## NiIn₄ (space group I4/mmm)
LDA results
near-Fermi-level density of states (DOS, window half-width ≈ 0.2 eV): 0.471 states/eV per atom

## Mo₃Al (space group Immm), under +1.5% shear between [010] and [001]
LDA results
near-Fermi-level density of states (DOS, window half-width ≈ 0.2 eV): 0.720 states/eV per atom
⟨vF⟩: 3.927 10⁵ m/s
strain energy: 0.823 meV/atom
τ_shear: 1.178 GPa

## molybdenum ditelluride (MoTe₂), sheet, +3% in-plane biaxial strain
PBE results
remark: doubtful
near-Fermi-level density of states (DOS, window half-width ≈ 0.2 eV): 0.247 states/eV per atom

## θ-dinickel silicide, P = 6 GPa
LAK results
near-Fermi-level density of states (DOS, window half-width ≈ 0.2 eV): 0.528 states/eV per atom

## TiVMnFe (space group P4mm)
LAK results
remark: doubtful: the average over energy may be far from the value at the Fermi level itself, and can even change the other way
near-Fermi-level density of states (DOS, window half-width ≈ 0.2 eV): 0.199 states/eV per atom

## InGa3 (space group P63/mmc)
PBE results
remark: doubtful
near-Fermi-level density of states (DOS, window half-width ≈ 0.2 eV): 0.368 states/eV per atom

## Pt₃Fe (space group Cmmm), +4.5% biaxial strain parallel to (001)
TPSS results
near-Fermi-level density of states (DOS, window half-width ≈ 0.2 eV): 1.021 states/eV per atom
spin polarization near the Fermi level: -36.66 %
max. atomic spin moment ms: 3.198 μ_B
experiment: unstrained Pt3Fe (Pm-3m): ordered moment 3.3 μB (for Fe)

## Sn₂C₃Si₃ (space group R3m)
PBEsol results
near-Fermi-level density of states (DOS, window half-width ≈ 0.2 eV): 0.238 states/eV per atom

## InBPAs (space group P3m1)
LDA results
near-Fermi-level density of states (DOS, window half-width ≈ 0.2 eV): 0.086 states/eV per atom

## rutile MoO2 (space group P42/mnm)
LDA results
near-Fermi-level density of states (DOS, window half-width ≈ 0.2 eV): 0.948 states/eV per atom
spin polarization near the Fermi level: 31.54 %
max. atomic spin moment ms: 1.077 μ_B

## Co₃PtSi₄ (space group R3)
LDA results
near-Fermi-level density of states (DOS, window half-width ≈ 0.2 eV): 0.414 states/eV per atom

## TaVN2 (space group Amm2)
PBEsol results
near-Fermi-level density of states (DOS, window half-width ≈ 0.2 eV): 0.110 states/eV per atom

## Pb₂Zr₂P₃Cl₃ (space group P6̄m2)
r2SCAN+SOC results
remark: doubtful
near-Fermi-level density of states (DOS, window half-width ≈ 0.2 eV): 0.495 states/eV per atom

## L12 Fe₃Ni, fixed Fe₃Ga cell
PBEsol results
near-Fermi-level density of states (DOS, window half-width ≈ 0.2 eV): 1.234 states/eV per atom
⟨vF⟩: 2.803 10⁵ m/s
spin polarization near the Fermi level: -57.08 %
max. atomic spin moment ms: 2.568 μ_B
orientationally averaged unscreened plasma frequency: 5.981 eV
bulk resistivity × MFP, directional mean: 6.245 10⁻¹⁶ Ω m²

## CoNi₃Si₄ (space group Pm)
PBE results
near-Fermi-level density of states (DOS, window half-width ≈ 0.2 eV): 0.292 states/eV per atom

## Ag (space group R-3m), +1.5% uniaxial strain along [1-100]
PBEsol results
near-Fermi-level density of states (DOS, window half-width ≈ 0.2 eV): 0.275 states/eV per atom
⟨vF⟩: 13.19 10⁵ m/s
uniaxial stress σ (positive in tension): 1.607 GPa

## double perovskite Ba₂LiOsO₆, +0.75% biaxial strain parallel to (111)
PBE results
near-Fermi-level density of states (DOS, window half-width ≈ 0.2 eV): 0.488 states/eV per atom
spin polarization near the Fermi level: 37.62 %
max. atomic spin moment ms: 0.354 μ_B
strain energy: 0.691 meV/atom
mean in-plane normal stress in the tension-positive convention: 1.325 GPa

## ZnCdAl (space group P4mm), -1% axial strain in the [110] direction
LDA results
near-Fermi-level density of states (DOS, window half-width ≈ 0.2 eV): 0.256 states/eV per atom
⟨vF⟩: 10.93 10⁵ m/s
strain energy: 0.468 meV/atom
uniaxial stress σ (positive in tension): -0.947 GPa

## LaRu₃SiSb (space group P6̄m2), uniaxial [11̄00] strain of +1.6%, laterally clamped
PBE results
near-Fermi-level density of states (DOS, window half-width ≈ 0.2 eV): 0.851 states/eV per atom

## CSi₃ (space group P3m1), +2.4% axial strain in the [0001] direction
PBE results
near-Fermi-level density of states (DOS, window half-width ≈ 0.2 eV): 0.268 states/eV per atom
⟨vF⟩: 6.296 10⁵ m/s
uniaxial stress σ (positive in tension): 5.670 GPa

## TiMoH (space group Cm)
PBEsol results
near-Fermi-level density of states (DOS, window half-width ≈ 0.2 eV): 0.736 states/eV per atom
⟨vF⟩: 3.521 10⁵ m/s

## VSeTe (space group P6̄m2)
r2SCAN+rVV10 results
near-Fermi-level density of states (DOS, window half-width ≈ 0.2 eV): 0.312 states/eV per atom
spin polarization near the Fermi level: 0.76 %
max. atomic spin moment ms: 1.227 μ_B

## Pt₂GeSi (space group Pmc2₁), +1.6% axial strain in the [100] direction
PBEsol results
near-Fermi-level density of states (DOS, window half-width ≈ 0.2 eV): 0.232 states/eV per atom
strain energy: 1.667 meV/atom
uniaxial stress σ (positive in tension): 2.118 GPa

## Ta₂NbW₂C₅ (space group C2/m)
optB88-vdW results
near-Fermi-level density of states (DOS, window half-width ≈ 0.2 eV): 0.410 states/eV per atom

## TaNbC₂ (space group P4/mmm), under biaxial strain of +1.5% in the (110) plane, other dimensions fixed
PBEsol results
near-Fermi-level density of states (DOS, window half-width ≈ 0.2 eV): 0.342 states/eV per atom
⟨vF⟩: 8.450 10⁵ m/s
strain energy: 11.86 meV/atom
mean in-plane normal stress in the tension-positive convention: 11.98 GPa

## Hf₄SSeTe₆, sheet, fixed Mo₄SSeTe₆ cell
PBE+D3(BJ) results
near-Fermi-level density of states (DOS, window half-width ≈ 0.2 eV): 0.424 states/eV per atom

## Pt₃PdGeSi₃ (space group Pm), +4.5% biaxial strain parallel to (100)
r2SCAN results
near-Fermi-level density of states (DOS, window half-width ≈ 0.2 eV): 0.320 states/eV per atom

## BeNi (space group Pm3̄m)
revPBE results
near-Fermi-level density of states (DOS, window half-width ≈ 0.2 eV): 0.490 states/eV per atom
⟨vF⟩: 4.443 10⁵ m/s
orientationally averaged unscreened plasma frequency: 6.401 eV
bulk resistivity × MFP, directional mean: 6.844 10⁻¹⁶ Ω m²

## L12 SiNi₃
PBEsol results
remark: doubtful
near-Fermi-level density of states (DOS, window half-width ≈ 0.2 eV): 0.452 states/eV per atom

## TaNbAsP (space group Imm2), -1.5% biaxial strain parallel to (010)
PBE results
near-Fermi-level density of states (DOS, window half-width ≈ 0.2 eV): 0.156 states/eV per atom
⟨vF⟩: 3.678 10⁵ m/s

## RuCoAl2 (space group Fm-3m)
PBEsol results
remark: doubtful
near-Fermi-level density of states (DOS, window half-width ≈ 0.2 eV): 0.503 states/eV per atom

## aluminum (Al) (space group I4₁/amd)
SCAN results
near-Fermi-level density of states (DOS, window half-width ≈ 0.2 eV): 0.473 states/eV per atom
⟨vF⟩: 14.44 10⁵ m/s